First-principles data

GGA-PBE gives the (11-20) surface plane of WC-type NbN (8.9 Å thick film) a density of states within about 0.2 eV of the Fermi energy of 0.574 states/eV per atom. GGA-PBEsol predicts that the (001) surface of PtSn4 [Ccce] (9.6 Å film) (remark: doubtful) has a density of states within about 0.2 eV of the Fermi energy of 0.544 states/eV per atom. DFT-LDA predicts that C40 NbSi$_{2}$ has a density of states within about 0.2 eV of the Fermi energy of 0.393 states/eV per atom. optB88-vdW predicts that the (11-20) surface plane of TiTaC [P3m1] (7.6 Å thick film) has a density of states within about 0.2 eV of the Fermi energy of 0.763 states/eV per atom. GGA-PBEsol predicts that the (110) surface of W3Mo4 [C2/m] (4.3 Å film) has a density of states within about 0.2 eV of the Fermi energy of 1.081 states/eV per atom. revPBE predicts that TiNbGe$_{2}$Si$_{2}$ [C2] has a density of states within about 0.2 eV of the Fermi energy of 0.280 states/eV per atom. PBE+D3(BJ) predicts that a sheet of tetragonal FeTe [P4/nmm] (2-layer slab) has a density of states within about 0.2 eV of the Fermi energy of 0.599 states/eV per atom, a spin polarisation of the electronic states near the Fermi level of 13.25 % and a largest local magnetic moment (spin contribution) of 2.058 μB. PBE+SOC predicts that NbW$_{2}$ [Fmmm] has a density of states within about 0.2 eV of the Fermi energy of 0.450 states/eV per atom and a ⟨v$_{F}$⟩ of 7.486 10⁵ m/s. r²SCAN gives the (1 1 0) surface plane of fluorite-type CoSi$_{2}$ (9.4 Å thick film) a density of states within about 0.2 eV of the Fermi energy of 0.516 states/eV per atom. GGA-PBEsol predicts that the (1 1 0) surface plane of Ni$_{2}$Cu$_{3}$ [I4/mmm] (5.3 Å thick film) has a density of states within about 0.2 eV of the Fermi energy of 1.117 states/eV per atom, a spin polarisation of the electronic states near the Fermi level of -57.58 % and a largest local magnetic moment (spin contribution) of 0.385 μB. PBE+D3(BJ) gives rhombohedral Bi [R-3m] (remark: doubtful) a density of states within about 0.2 eV of the Fermi energy of 0.046 states/eV per atom. GGA-PBEsol gives the (110) surface of CoCuAl [F-43m] (9.8 Å film) (remark: doubtful: the cells may differ in a second way, such as a distortion that only some of them made, so their differences needn't come from the stated change) a density of states within about 0.2 eV of the Fermi energy of 1.053 states/eV per atom, a spin polarisation of the electronic states near the Fermi level of -44.26 % and a largest local magnetic moment (spin contribution) of 1.306 μB. GGA-PBE gives the (1 1 0) surface plane of FeCo$_{2}$Pt [Pmmm] (4.2 Å thick film) a density of states within about 0.2 eV of the Fermi energy of 0.979 states/eV per atom, a spin polarisation of the electronic states near the Fermi level of -59.34 % and a largest local magnetic moment (spin contribution) of 2.844 μB. GGA-PBE predicts that Pt2Mo-type VNi2 [Immm] has a density of states within about 0.2 eV of the Fermi energy of 0.901 states/eV per atom and a ⟨v$_{F}$⟩ of 3.319 10⁵ m/s. GGA-PBEsol predicts that the (1 0 1) surface plane of RuSn$_{2}$ [I4/mcm] (10.6 Å thick film) has a density of states within about 0.2 eV of the Fermi energy of 0.576 states/eV per atom. GGA-PBE gives the (010) surface of Ta2WCN2 [Amm2] (9.2 Å film) a density of states within about 0.2 eV of the Fermi energy of 0.570 states/eV per atom. DFT-LDA gives the (11-20) surface plane of HfWN$_{2}$ [P-6m2] (5.5 Å thick film) a density of states within about 0.2 eV of the Fermi energy of 0.206 states/eV per atom. GGA-PBEsol predicts that the (10-10) surface plane of TiTaC$_{2}$ [R-3m] (5.4 Å thick film) has a density of states within about 0.2 eV of the Fermi energy of 0.642 states/eV per atom. GGA-PBEsol gives the (1 0 1) surface plane of LaRu$_{2}$P$_{2}$ [I4/mmm] (11.4 Å thick film) a density of states within about 0.2 eV of the Fermi energy of 0.696 states/eV per atom. WC gives the (1 1 0) surface plane of SrCu$_{2}$Sb$_{2}$ [P4/nmm] (6.8 Å thick film) (remark: doubtful) a density of states within about 0.2 eV of the Fermi energy of 0.444 states/eV per atom. PBE+SOC gives 2H-NbS$_{2}$ a density of states within about 0.2 eV of the Fermi energy of 0.864 states/eV per atom. r²SCAN+SOC predicts that a (001) film of NiSi (t ≈ 8 Å, outermost Ni atoms replaced with Pt) has a density of states within about 0.2 eV of the Fermi energy of 0.339 states/eV per atom. GGA-PBE predicts that the (1 0 0) surface plane of rutile-type IrO$_{2}$ (9.1 Å thick film) has a density of states within about 0.2 eV of the Fermi energy of 0.787 states/eV per atom. GGA-PBE gives a (100) film of PdAg$_{3}$ (thickness: approx. 10 Å) a density of states within about 0.2 eV of the Fermi energy of 0.289 states/eV per atom. r²SCAN predicts that LiRh$_{2}$As [Fm-3m] has a density of states within about 0.2 eV of the Fermi energy of 0.512 states/eV per atom and a ⟨v$_{F}$⟩ of 3.044 10⁵ m/s. GGA-PBEsol predicts that the (1 1 0) surface plane of BeNi [Pm-3m] (7.3 Å thick film) has a density of states within about 0.2 eV of the Fermi energy of 0.480 states/eV per atom. GGA-PBE predicts that a (001) film of Cu (about 11 Å thick, with Au for the outermost Cu) has a density of states within about 0.2 eV of the Fermi energy of 0.294 states/eV per atom. GGA-PBEsol gives the (1 1 0) surface plane of ordered Ta$_{0.5}$Nb$_{0.5}$Ru [P4/mmm] (8.5 Å thick film) a density of states within about 0.2 eV of the Fermi energy of 0.978 states/eV per atom. GGA-PBE predicts that a (001) film of Fe (about 13 Å thick) has a density of states within about 0.2 eV of the Fermi energy of 1.162 states/eV per atom, a spin polarisation of the electronic states near the Fermi level of -3.57 % and a largest local magnetic moment (spin contribution) of 2.896 μB. WC gives NiCu$_{2}$ [Immm] a density of states within about 0.2 eV of the Fermi energy of 0.578 states/eV per atom and a ⟨v$_{F}$⟩ of 4.593 10⁵ m/s. GGA-PBE gives VWN$_{2}$ [Imm2] a density of states within about 0.2 eV of the Fermi energy of 0.526 states/eV per atom and a ⟨v$_{F}$⟩ of 3.860 10⁵ m/s. GGA-PBE predicts that the (010) surface of GeSi2C2Sn [Cm] (5.2 Å film) has a density of states within about 0.2 eV of the Fermi energy of 0.393 states/eV per atom.